DFT results

crystal, space group, system, method, remark, result
monoclinic hafnium(IV) oxide, -, "C_O-La_Hf associate, minimum-energy configuration at every charge state", HSE, the supercell may bias an open shell's anisotropy; not checked against measurements, transition level above the valence band top at a hydrostatic volume change of -1.5% (0/-1) 3.234 eV; transition level above the valence band top at a hydrostatic volume change of +1.5% (0/-1) 3.278 eV; transition level above the valence band top at +2% biaxial strain in the (001) plane (0/-1) 3.191 eV; transition level above the valence band top at -1% strain under uniaxial stress along [100] (0/-1) 3.253 eV; transition level above the valence band top at +1% strain under uniaxial stress along [100] (0/-1) 3.246 eV
3C-SiC, F-43m, "vanadium (V, which isn't a vacancy) on Si's site, in its lowest form at each charge", HSE, not checked against measurements, transition level above the valence band top at a hydrostatic volume change of -1.5% (+1/0) 1.220 eV; transition level above the valence band top at a hydrostatic volume change of +1.5% (+1/0) 1.134 eV; transition level above the valence band top at -2% biaxial strain in the (001) plane in the most favourable orientation (+1/0) 1.110 eV; transition level above the valence band top at +2% biaxial strain in the (001) plane in the most favourable orientation (+1/0) 0.911 eV; transition level above the valence band top at -1% strain under uniaxial stress along [110] in the most favourable orientation (+1/0) 1.112 eV; transition level above the valence band top at +1% strain under uniaxial stress along [110] in the most favourable orientation (+1/0) 1.108 eV